Computed values

When Ba6Ta5O18(0001) surface (space group R-3m) is calculated with r²SCAN (remark: on (0001), next to Ba, O and Ta), the r2SCAN H2(g) dissociative chemisorption barrier is 2.05 eV, the Ea(H2* dissociation, r2SCAN) is 2.16 eV and the ETS for H2 dissociation in r2SCAN is 2.05 eV.